First-principles data

IrMnO4 (No. 109), temperature: 300, mass of: Ir, mass: 55.0 by Boltzmann equation in r2SCAN, with Ir's mass set to 55 => mean phonon Γ/ω at room temperature (r2SCAN BTE, atomic mass of one species altered) 0.50 %, off-diagonal share of the phonon thermal conductivity at room temperature from r2SCAN Boltzmann transport with one atomic species assigned a different mass 1.00 %, Γ_4ph/Γ_total of heat-carrying phonons at room temperature (r2SCAN, BTE, mass of one element changed) 2.0 %, κ-weighted median phonon MFP at room temperature with mass substitution on one element (Boltzmann transport, r2SCAN meta-GGA) 113.8 nm
calcium tetraboride (CaB4) (No. 62), temperature: 300, mass of: Ca, mass: 24.3 by Boltzmann equation in r2SCAN, with Ca's mass set to 24.3 => mean phonon Γ/ω at room temperature (r2SCAN BTE, atomic mass of one species altered) 0.50 %, off-diagonal share of the phonon thermal conductivity at room temperature from r2SCAN Boltzmann transport with one atomic species assigned a different mass 1.00 %, Γ_4ph/Γ_total of heat-carrying phonons at room temperature (r2SCAN, BTE, mass of one element changed) 2.0 %, κ-weighted median phonon MFP at room temperature with mass substitution on one element (Boltzmann transport, r2SCAN meta-GGA) 85.8 nm
Cd5Li2O5 (No. 38), temperature: 300, mass of: O, mass: 26.0 by Boltzmann equation in r2SCAN, with O's mass set to 26 => mean phonon Γ/ω at room temperature (r2SCAN BTE, atomic mass of one species altered) 4.12 %, off-diagonal share of the phonon thermal conductivity at room temperature from r2SCAN Boltzmann transport with one atomic species assigned a different mass 6.79 %, Γ_4ph/Γ_total of heat-carrying phonons at room temperature (r2SCAN, BTE, mass of one element changed) 15.9 %, κ-weighted median phonon MFP at room temperature with mass substitution on one element (Boltzmann transport, r2SCAN meta-GGA) 11.7 nm
NiWO4 (P2/c), temperature: 300, mass of: W, mass: 59.0 by Boltzmann equation in r2SCAN, with W's mass set to 59 => mean phonon Γ/ω at room temperature (r2SCAN BTE, atomic mass of one species altered) 1.50 %, off-diagonal share of the phonon thermal conductivity at room temperature from r2SCAN Boltzmann transport with one atomic species assigned a different mass 3.48 %, Γ_4ph/Γ_total of heat-carrying phonons at room temperature (r2SCAN, BTE, mass of one element changed) 4.0 %, κ-weighted median phonon MFP at room temperature with mass substitution on one element (Boltzmann transport, r2SCAN meta-GGA) 27.9 nm
potassium bromate (KBrO3) (No. 160), temperature: 300, mass of: K, mass: 85.5 by Boltzmann equation in r2SCAN, with K's mass set to 85.5 => mean phonon Γ/ω at room temperature (r2SCAN BTE, atomic mass of one species altered) 26.6 %
O6Pd3Sr (No. 65), temperature: 300, mass of: Sr, mass: 300.0 by Boltzmann equation in r2SCAN, with Sr's mass set to 300 => mean phonon Γ/ω at room temperature (r2SCAN BTE, atomic mass of one species altered) 0.56 %, off-diagonal share of the phonon thermal conductivity at room temperature from r2SCAN Boltzmann transport with one atomic species assigned a different mass 0.48 %, Γ_4ph/Γ_total of heat-carrying phonons at room temperature (r2SCAN, BTE, mass of one element changed) 8.5 %, κ-weighted median phonon MFP at room temperature with mass substitution on one element (Boltzmann transport, r2SCAN meta-GGA) 116.5 nm
Sc6NpO12 (R-3), temperature: 300, grain: 50, mass of: Sc, mass: 164.9 by Boltzmann equation in r2SCAN, with Sc's mass set to 164.9 => mean phonon Γ/ω at room temperature (r2SCAN BTE, atomic mass of one species altered) 2.34 %, off-diagonal share of the phonon thermal conductivity at room temperature from r2SCAN Boltzmann transport with one atomic species assigned a different mass 10.06 %, Γ_4ph/Γ_total of heat-carrying phonons at room temperature (r2SCAN, BTE, mass of one element changed) 4.9 %, κ-weighted median phonon MFP at room temperature with mass substitution on one element (Boltzmann transport, r2SCAN meta-GGA) 63.2 nm
Al3C3Lu (No. 61), temperature: 300, mass of: Lu, mass: 27.0 by Boltzmann equation in r2SCAN, with Lu's mass set to 27 => mean phonon Γ/ω at room temperature (r2SCAN BTE, atomic mass of one species altered) 3.09 %, off-diagonal share of the phonon thermal conductivity at room temperature from r2SCAN Boltzmann transport with one atomic species assigned a different mass 16.66 %, Γ_4ph/Γ_total of heat-carrying phonons at room temperature (r2SCAN, BTE, mass of one element changed) 15.4 %, κ-weighted median phonon MFP at room temperature with mass substitution on one element (Boltzmann transport, r2SCAN meta-GGA) 28.8 nm
Cr3GaMg2S8 (No. 166), temperature: 300, mass of: Ga, mass: 27.0 by Boltzmann equation in r2SCAN, with Ga's mass set to 27 => mean phonon Γ/ω at room temperature (r2SCAN BTE, atomic mass of one species altered) 0.77 %, off-diagonal share of the phonon thermal conductivity at room temperature from r2SCAN Boltzmann transport with one atomic species assigned a different mass 2.20 %, Γ_4ph/Γ_total of heat-carrying phonons at room temperature (r2SCAN, BTE, mass of one element changed) 4.3 %, κ-weighted median phonon MFP at room temperature with mass substitution on one element (Boltzmann transport, r2SCAN meta-GGA) 131.1 nm
potassium metaarsenate (KAsO3) (No. 2), temperature: 300, mass of: K, mass: 7.0 by Boltzmann equation in r2SCAN, with K's mass set to 7 => mean phonon Γ/ω at room temperature (r2SCAN BTE, atomic mass of one species altered) 8.62 %
CrS3Si (No. 148), temperature: 300, mass of: Si, mass: 72.6 by Boltzmann equation in r2SCAN+rVV10, with Si's mass set to 72.6 => mean phonon Γ/ω at room temperature (r2SCAN BTE, atomic mass of one species altered) 0.50 %, off-diagonal share of the phonon thermal conductivity at room temperature from r2SCAN Boltzmann transport with one atomic species assigned a different mass 0.00 %, Γ_4ph/Γ_total of heat-carrying phonons at room temperature (r2SCAN, BTE, mass of one element changed) 3.0 %, κ-weighted median phonon MFP at room temperature with mass substitution on one element (Boltzmann transport, r2SCAN meta-GGA) 159.4 nm
CaFeOSe (No. 62), temperature: 300, mass of: O, mass: 64.0 by Boltzmann equation in r2SCAN, with O's mass set to 64 => mean phonon Γ/ω at room temperature (r2SCAN BTE, atomic mass of one species altered) 1.77 %, off-diagonal share of the phonon thermal conductivity at room temperature from r2SCAN Boltzmann transport with one atomic species assigned a different mass 4.87 %, Γ_4ph/Γ_total of heat-carrying phonons at room temperature (r2SCAN, BTE, mass of one element changed) 9.7 %, κ-weighted median phonon MFP at room temperature with mass substitution on one element (Boltzmann transport, r2SCAN meta-GGA) 30.8 nm
iron thioaluminate (FeAl2S4) (No. 164), temperature: 300, mass of: Al, mass: 69.7 by Boltzmann equation in r2SCAN+rVV10, with Al's mass set to 69.7 => mean phonon Γ/ω at room temperature (r2SCAN BTE, atomic mass of one species altered) 2.36 %, off-diagonal share of the phonon thermal conductivity at room temperature from r2SCAN Boltzmann transport with one atomic species assigned a different mass 1.37 %, Γ_4ph/Γ_total of heat-carrying phonons at room temperature (r2SCAN, BTE, mass of one element changed) 7.3 %, κ-weighted median phonon MFP at room temperature with mass substitution on one element (Boltzmann transport, r2SCAN meta-GGA) 47.4 nm
GaSY2 (No. 63), temperature: 300, mass of: Ga, mass: 27.0 by Boltzmann equation in r2SCAN, with Ga's mass set to 27 => mean phonon Γ/ω at room temperature (r2SCAN BTE, atomic mass of one species altered) 1.38 %, off-diagonal share of the phonon thermal conductivity at room temperature from r2SCAN Boltzmann transport with one atomic species assigned a different mass 1.06 %, Γ_4ph/Γ_total of heat-carrying phonons at room temperature (r2SCAN, BTE, mass of one element changed) 7.4 %, κ-weighted median phonon MFP at room temperature with mass substitution on one element (Boltzmann transport, r2SCAN meta-GGA) 107.3 nm
IrO12Y6 (No. 148), temperature: 300, mass of: Y, mass: 227.0 by Boltzmann equation in r2SCAN, with Y's mass set to 227 => mean phonon Γ/ω at room temperature (r2SCAN BTE, atomic mass of one species altered) 2.02 %, off-diagonal share of the phonon thermal conductivity at room temperature from r2SCAN Boltzmann transport with one atomic species assigned a different mass 7.78 %, Γ_4ph/Γ_total of heat-carrying phonons at room temperature (r2SCAN, BTE, mass of one element changed) 8.1 %, κ-weighted median phonon MFP at room temperature with mass substitution on one element (Boltzmann transport, r2SCAN meta-GGA) 69.9 nm
barium tetragermanate-type BaO9Si4 (No. 150), temperature: 300, mass of: Ba, mass: 87.6 by Boltzmann equation in r2SCAN, with Ba's mass set to 87.6 => mean phonon Γ/ω at room temperature (r2SCAN BTE, atomic mass of one species altered) 0.81 %, off-diagonal share of the phonon thermal conductivity at room temperature from r2SCAN Boltzmann transport with one atomic species assigned a different mass 10.53 %, Γ_4ph/Γ_total of heat-carrying phonons at room temperature (r2SCAN, BTE, mass of one element changed) 5.2 %, κ-weighted median phonon MFP at room temperature with mass substitution on one element (Boltzmann transport, r2SCAN meta-GGA) 32.1 nm
Cu2HgS3SnTe (No. 8), temperature: 300, mass of: Hg, mass: 69.7 by Boltzmann equation in r2SCAN, with Hg's mass set to 69.7 => mean phonon Γ/ω at room temperature (r2SCAN BTE, atomic mass of one species altered) 3.87 %, off-diagonal share of the phonon thermal conductivity at room temperature from r2SCAN Boltzmann transport with one atomic species assigned a different mass 4.23 %, Γ_4ph/Γ_total of heat-carrying phonons at room temperature (r2SCAN, BTE, mass of one element changed) 30.9 %, κ-weighted median phonon MFP at room temperature with mass substitution on one element (Boltzmann transport, r2SCAN meta-GGA) 66.8 nm
GaHgSbTe (No. 160), temperature: 300, mass of: Hg, mass: 112.4 by Boltzmann equation in r2SCAN+rVV10, with Hg's mass set to 112.4 => mean phonon Γ/ω at room temperature (r2SCAN BTE, atomic mass of one species altered) 4.06 %, off-diagonal share of the phonon thermal conductivity at room temperature from r2SCAN Boltzmann transport with one atomic species assigned a different mass 3.19 %, Γ_4ph/Γ_total of heat-carrying phonons at room temperature (r2SCAN, BTE, mass of one element changed) 33.1 %, κ-weighted median phonon MFP at room temperature with mass substitution on one element (Boltzmann transport, r2SCAN meta-GGA) 15.5 nm
cobalt thiogallate (CoGa2S4) (No. 82), temperature: 300, mass of: Co, mass: 112.4 by Boltzmann equation in r2SCAN+rVV10, with Co's mass set to 112.4 => mean phonon Γ/ω at room temperature (r2SCAN BTE, atomic mass of one species altered) 0.67 %, off-diagonal share of the phonon thermal conductivity at room temperature from r2SCAN Boltzmann transport with one atomic species assigned a different mass 0.36 %, Γ_4ph/Γ_total of heat-carrying phonons at room temperature (r2SCAN, BTE, mass of one element changed) 6.9 %, κ-weighted median phonon MFP at room temperature with mass substitution on one element (Boltzmann transport, r2SCAN meta-GGA) 162.8 nm
Hg3CdTe4 (P-43m), temperature: 300, mass of: Hg, mass: 112.4 by Boltzmann equation in r2SCAN+rVV10, with Hg's mass set to 112.4 => mean phonon Γ/ω at room temperature (r2SCAN BTE, atomic mass of one species altered) 8.55 %
Cs2MnTe2 (No. 72), temperature: 300, mass of: Cs, mass: 300.0 by Boltzmann equation in r2SCAN+rVV10, with Cs's mass set to 300 => mean phonon Γ/ω at room temperature (r2SCAN BTE, atomic mass of one species altered) 4.59 %, off-diagonal share of the phonon thermal conductivity at room temperature from r2SCAN Boltzmann transport with one atomic species assigned a different mass 8.90 %, Γ_4ph/Γ_total of heat-carrying phonons at room temperature (r2SCAN, BTE, mass of one element changed) 10.5 %, κ-weighted median phonon MFP at room temperature with mass substitution on one element (Boltzmann transport, r2SCAN meta-GGA) 21.5 nm
Gd5O12Y3 (No. 24), temperature: 300, grain: 20, mass of: Y, mass: 157.2 by Boltzmann equation in r2SCAN, with Y's mass set to 157.2 => mean phonon Γ/ω at room temperature (r2SCAN BTE, atomic mass of one species altered) 1.42 %, off-diagonal share of the phonon thermal conductivity at room temperature from r2SCAN Boltzmann transport with one atomic species assigned a different mass 6.87 %, Γ_4ph/Γ_total of heat-carrying phonons at room temperature (r2SCAN, BTE, mass of one element changed) 2.6 %, κ-weighted median phonon MFP at room temperature with mass substitution on one element (Boltzmann transport, r2SCAN meta-GGA) 135.1 nm
N2Nb3 (No. 167), temperature: 300, mass of: N, mass: 35.0 by Boltzmann equation in r2SCAN, with N's mass set to 35 => mean phonon Γ/ω at room temperature (r2SCAN BTE, atomic mass of one species altered) 0.32 %, off-diagonal share of the phonon thermal conductivity at room temperature from r2SCAN Boltzmann transport with one atomic species assigned a different mass 0.50 %, Γ_4ph/Γ_total of heat-carrying phonons at room temperature (r2SCAN, BTE, mass of one element changed) 2.1 %, κ-weighted median phonon MFP at room temperature with mass substitution on one element (Boltzmann transport, r2SCAN meta-GGA) 93.2 nm
GdLaO2 (No. 166), temperature: 300, grain: 50, mass of: O, mass: 40.0 by Boltzmann equation in r2SCAN, with O's mass set to 40 => mean phonon Γ/ω at room temperature (r2SCAN BTE, atomic mass of one species altered) 0.68 %, off-diagonal share of the phonon thermal conductivity at room temperature from r2SCAN Boltzmann transport with one atomic species assigned a different mass 0.53 %, Γ_4ph/Γ_total of heat-carrying phonons at room temperature (r2SCAN, BTE, mass of one element changed) 5.6 %, κ-weighted median phonon MFP at room temperature with mass substitution on one element (Boltzmann transport, r2SCAN meta-GGA) 41.7 nm